At the rev-vdW-DF2 level, the reaction cyclo[C(CH2CH3)CH2CH2CH2CH2]* → cyclo[C(CH2CH3)CH2CH2CH2CH]* + H* on Ni/Si-terminated NiSi(111) shows a r(C···H) of the scissile bond in the transition structure of 1.75 Å, a modulus of the imaginary harmonic frequency of the transition structure on a rigid slab of 985 cm^-1, a net Bader charge on the adsorbate in the activated complex of -0.75 e and a ΔZPE‡ (forward) of -0.16 eV.
At the r2SCAN with a full core hole level, an O atom (neighbours Zn at 1.93 Å (which has 4 O), Zn at 1.96 Å (4 O), Zn at 2.03 Å (5 O), In at 2.21 Å (5 O)) in In-Ga-Zn oxide (amorphous, 1:3:6 metal atomic ratio) (pristine structure from quench run 3, 1 eV line broadening, absolute energy scale set by the measured peak of ZnO) (remark: such values missed their lab check; a learned potential made the glass) shows a photon energy at which the O K-edge absorption cross section first reaches 0.25 Mb of 532.11 eV, an intensity-weighted mean energy of the O K-edge absorption (528–548 eV) of 538.71 eV, a 1st peak energy in O K-XANES (of 3 peaks) of 534.0 eV, an O K-edge XAS peak position (peak 2 of 3) of 538.9 eV and an O K-edge XANES peak position (peak 3 of 3) of 542.7 eV.
According to PBEsol on r2SCAN+rVV10 geometries, a shorted FeCAP made of (001)-oriented Pca21 Hf$_{0.5}$Zr$_{0.5}$O$_{2}$ and (111)-oriented, titanium-terminated TiN electrodes (8 cation planes thick, ordered alloy, rock-salt TiN strained to fit the film, abrupt single-domain model, polarization counted from cubic fluorite, with 1/2 F added for each outermost cation at its top interface, at the bottom electrode) (remark: the same calculation in r2SCAN+rVV10 missed its lab check; sensitive to spin; includes any change in the interface's bonding) has a change in electron Schottky barrier height on polarization reversal (P away from minus toward the electrode) of 0.31 eV.
According to PBE0-D3(BJ)//ωB97X-D3(BJ), the gas-phase ion-pair formation e⁻ + SnCl2(NH2)2 → SnCl2(NH2)⁺ + NH2⁻ + e⁻ (remark: not checked against measurements) has a 0 K thermochemical limit for the reaction of 10.39 eV.
At the rev-vdW-DF2 level, H$_{2}$O$_{2}$ on clean W(110) (coverage 0.88 per nm², reacted: split into 2 × OH (on W), 1 O-O bond opened) (remark: the same calculation in r2SCAN+rVV10 missed its lab check; other products may be lower) shows a reactive chemisorption energy, gas-phase reference (negative = exothermic) of -6.04 eV.
At the rev-vdW-DF2 level, CH$_{2}$CHCH adsorbed on the Co/Si termination of CoSi$_{2}$(110) shows a shortest C–Si bond length between adsorbate and surface of 1.87 Å, a shortest C–Co bond length between adsorbate and surface of 2.08 Å, a longest C–H bond in the adsorbed species of 1.11 Å and a maximum C-C bond length within the adsorbate of 1.51 Å.
According to ωB97M-V/SMD//B3LYP-D4, the intermediate in the aqueous cleavage of the Si-H bond of Si(SiH3)(CH3)(OH)-H (a cluster model of silicon with carbon) by HF (3 further explicit waters, etchant at 1 mol/L, associative path; at this point: adduct) has a Si(central)–H(leaving) Wiberg index of 0.89, an intrinsic atomic orbital (IAO) charge on the Si center of 1.10 e, a net atomic charge of the leaving H from IAO population analysis of -0.20 e and a Wiberg bond index of the newly formed Si–F bond of 0.32.
At the HSE06 level, C on S's site beside a vacancy of S across the layer in free-standing monolayer 2H-MoS2 shows a charge state with the lowest formation energy at midgap E$_{F}$ of 0.00 e, a most positive stable charge state of 0.00 e and a lowest stable charge state of -1 e.
At the transition-state theory on r2SCAN+rVV10 level, the reaction CH3O3S* + H2O → MeSO3H + OH* at a full inhibitor layer of methanesulfonic acid (bound by MeSO3H + OH* → CH3SO3* + H2O; 4.2 per nm²) on amorphous HfO2 with 6.7 OH per nm² (1.19 nm² cell, gas at 10 Pa) (remark: this method missed its lab check on layers' densities and losses; a higher saddle may lie on the way; an upper limit; one patch of a glass that a learned potential made; the loss may only thin the layer) shows a log10(net TOF / s⁻¹) at 150 °C, without competing reactions of -18.2, a log10(net TOF / s⁻¹) at 250 °C, without competing reactions of -14.5, a log10(net TOF / s⁻¹) at 350 °C, without competing reactions of -12.0 and a log10(net TOF / s⁻¹) at 450 °C, without competing reactions of -10.2.
According to B2GP-PLYP-D3(BJ)//ωB97X-D3(BJ), the gas-phase ion-pair formation e⁻ + MoCpMe2 → MoMe2⁺ + Cp⁻ + e⁻ (remark: not checked against measurements; a ground state's spin is unsure) has a 0 K thermochemical limit for the reaction of 9.00 eV.
According to r2SCAN+rVV10, the reaction S(g) → S(surface) on S-covered NiAl(110) at a coverage of 1.1 S atoms/nm², starting from the clean surface (in-plane supercell area: 0.92 nm2) (remark: this method missed its lab check) has an average reaction energy from zero to this coverage of -5.10 eV.
According to ωB97M-V//ωB97X-D3(BJ), the gas-phase ion-pair formation e⁻ + Ru(allyl)Br → Ru(allyl)⁺ + Br⁻ + e⁻ (remark: not checked against measurements) has a 0 K thermochemical limit for the reaction of 6.75 eV.
At the B2GP-PLYP-D3(BJ)//ωB97X-D3(BJ) level, gaseous Sr(C5Me5)2 (name: bis(pentamethylcyclopentadienyl)strontium) (remark: not checked against measurements) shows an ionization energy without geometry relaxation of 6.78 eV, an adiabatic IE of 6.45 eV and a VEA of 0.11 eV.
At the rev-vdW-DF2 level, (2,4-dimethylpentadienyl)(ethylcyclopentadienyl)ruthenium adsorbed on bare Mo(110) (molecular adsorption, coverage 0.89 nm⁻²) (remark: the same calculation in r2SCAN+rVV10 missed its lab check; partly dissociated, with a bond stretched by over 18%) shows an E$_{ad}$ (negative values indicate attraction to the surface) of -3.19 eV.
According to rev-vdW-DF2 with HSE06 band edges, nickel replacing boron in cubic AsB [F-43m] (chemical potentials referenced to the elemental phases) (remark: not checked against measurements) has an E$_{form}$ (E$_{F}$ at midgap) of 1.98 eV and a ground-state defect charge for E$_{F}$ − E$_{V}$ = E$_{g}$/2 of 0.00 e.
According to HSE06, phosphorus replacing oxygen in trigonal LiNbO$_{3}$ (remark: an unsure finite-size correction; the host's gap is unsure; not checked against measurements) has a (5+/3+) transition level above the valence band of 3.18 eV and a (5+/3+) transition level below the conduction band of 2.05 eV.
At the HSE06 level, ruthenium replacing scandium in ordered Sc$_{0.125}$Al$_{0.875}$N [Cm] (alloy with an ordered atomic arrangement) shows a ZPL (h⁺ capture at q = 0) of 3.09 eV, a reorganization energy for hole capture by the q = 0 defect of 0.74 eV, a mean phonon energy ħω for hole capture at q = 0 of 83 meV, a lower bound on the Huang–Rhys factor S for hole capture in charge state 0 of 8.9, a classical barrier ΔE$_{b}$ for non-radiative hole capture in the 0 charge state of 1.88 eV and a vertical emission energy for radiative hole capture by the 0 state of 2.35 eV.
According to ωB97X-D3(BJ), the gas-phase abstraction Pt(CH3)2(cod) + H → Pt(CH2)(CH3)(cod) + H2 (cod: 1,5-cyclooctadiene) has a ΔS of reaction at 1 bar and 298 K of 23.6 J/(mol K) and a ΔZPE of reaction of -8.0 kJ mol⁻¹.
At the PBE0-D3(BJ)//ωB97X-D3(BJ) level, the ionizing electron–GaCl$_{3}$(CO) collision producing GaCl$_{3}$ + CO⁺ + 2e in the gas phase (remark: not checked against measurements) shows a 0 K thermochemical limit for the reaction of 14.32 eV.
At the ωB97M-V//ωB97X-D3(BJ) level, the gas-phase ion-pair formation e⁻ + InH3(CO) → InH2(CO)⁺ + H⁻ + e⁻ (remark: not checked against measurements) shows a 0 K thermochemical limit for the reaction of 8.65 eV.
At the LAK on r2SCAN geometries level, an O atom (bonded to 1 In, 2 Ga and 1 Zn; to 2 Ga and 2 Zn without the defect; 2.83 Å from the defect) at interstitial H (charge -1; as a hydroxyl; nearest metals Zn at 2.4 Å, Ga at 2.6 Å, Ga at 2.7 Å, Zn at 3.0 Å and Ga at 3.0 Å) in amorphous In-Ga-Zn oxide (In:Ga:Zn = 1:1:2) (remark: such values missed their lab check; a learned potential made the glass; metals trap two of the electrons, and in HSE06 such forms are almost never as stable as charge +1) shows a ¹⁷O quadrupolar coupling constant C_Q of 3.37 MHz.
According to r²SCAN, Si at an Ti site in a-Ti$_{35}$Al$_{15}$N$_{50}$ (site average) (remark: a learned potential made the glass) has a net atomic charge of Si from Bader analysis of 2.84 e, a Bader atomic volume of Si of 4.6 Å3, a Si magnetic moment of 0.0 μ_B and a nearest-neighbour distance from Si of 1.76 Å.
At the PBE0-D3(BJ)//ωB97X-D3(BJ) level, the gas-phase silylation Nb(CH3)3Cl2 + Si2H6 → Nb(SiH3)(CH3)3Cl + SiH3Cl (remark: not checked against measurements) shows a heat of reaction ΔH at 298 K of 70.6 kJ mol⁻¹.
At the r2SCAN + T-matrix and Boltzmann transport level, the fluorine interstitial in wurtzite OZn [P6$_{3}$mc] (direction-averaged, q = -1, n$_{def}$ = 1e20 cm⁻³, carrier-phonon scattering not included) (remark: this method missed its lab check on dopants that give free carriers; the defect's scattering is probably a little low) shows a lattice thermal conductivity (T = 300 K, boundary mean free path Λ$_{b}$ = 20 nm) of 9.43 W/mK, a lattice thermal conductivity (T = 300 K, boundary mean free path Λ$_{b}$ = 100 nm) of 17.4 W/mK and a lattice thermal conductivity (T = 300 K, boundary mean free path Λ$_{b}$ = 1000 nm) of 27.5 W/mK.
At the r2SCAN-D4//ωB97X-D3(BJ) level, the gas-phase dissociative ionization e⁻ + Si(nPr)Cl3 → Si(nPr)Cl2⁺ + Cl + 2 e⁻ (remark: not checked against measurements) shows a 0 K thermochemical limit for the reaction of 11.77 eV.
At the HSE06 level, silicon replacing nitrogen in ordered Ga$_{0.125}$Al$_{0.875}$N [Cm] (ordered alloy, 2a site coordinated by 3 Al and 1 Ga at an average distance of 1.91 Å) (remark: this charge state isn't settled) shows a d$_{NN}$(Si–Ga) at q = 0 of 2.21 Å, a Si displacement from the ideal lattice site, charge state 0 of 0.09 Å, a d$_{NN}$(Si–Ga) at q = -1 of 2.19 Å and a Si displacement from the ideal lattice site, charge state -1 of 0.03 Å.
At the r²SCAN level, polar orthorhombic (Pca21) HfO2 with Al on 6.25% of the cation sites, compensating vacancies on 1.56% of the O sites and uncompensated vacancies on 3.12% of the O sites (stress-free, one quasi-random Hf30Al2O61 cell, single domain, axis 1 the long one and 3 along the polarization as counted from fluorite) (remark: not checked against measurements) shows a piezoelectric stress coefficient e$_{33}$ of -1.06 C/m², a piezoelectric stress coefficient e$_{31}$ of -1.28 C/m², a piezoelectric stress coefficient e$_{32}$ of -1.05 C/m², a piezoelectric stress coefficient e$_{15}$ of -0.21 C/m² and a piezoelectric stress coefficient e$_{24}$ of 0.84 C/m².
According to PBEsol, the band of the Si-H stretch of SiH bonded to three Si (4 modes per cell) at the reacting site after the step Si-H* + MoO2Cl2 → Si-MoO2Cl* + HCl on H-terminated Si(110) (one H per surface Si atom) (slab model with a cell area of 1.3 nm²) (remark: the product may have lower forms) has a ⟨d⟩ of the stretching bonds of 1.506 Å.
According to rev-vdW-DF2, the reaction AlH(Cp)* → AlH* + (Cp)* on Al-terminated Al3Ta(110) (remark: the saddle has no imaginary mode on a rigid slab) has a r(Al···C) of the scissile bond in the transition structure of 3.08 Å, a net Bader charge on the adsorbate in the activated complex of -0.74 e and a ΔZPE‡ (forward) of -0.03 eV.
According to r2SCAN+rVV10, hafnium replacing boron in hexagonal BN (remark: the spin is unsure) has an unpaired electron count at charge +1 of 0.0, an unpaired electron count at charge 0 of 1, an unpaired electron count at charge -1 of 2, a Hf local moment for q = 0 (PAW sphere) of 0.32 μ_B and a Hf local moment for q = -1 (PAW sphere) of 0.63 μ_B.
According to RPBE//rev-vdW-DF2, the reaction Al(CH3CH(CH2)CH3)I* → Al(CH3CH(CH2)CH3)* + I* on Al-terminated θ-CuAl2(001) (remark: this method puts whole depositions too far uphill) has a reaction energy E$_{rxn}$, non-interacting separate adsorbates of 0.16 eV.
At the HSE06 on r2SCAN+rVV10 geometries level, a freestanding (100)-oriented brookite (Pbca) TiO$_{2}$ film 3 cation layers thick (pristine surface, indexed using lattice parameters 9.2, 5.4 and 5.1 Å) (remark: not checked against measurements; these methods wrongly put other TiO2 phases below rutile) shows a ΔE vs. bulk rutile (P42/mnm) of 524.3 meV per cation and a ΔE$_{bulk}$ of the parent crystal vs. rutile (P42/mnm) of -41.7 meV per cation.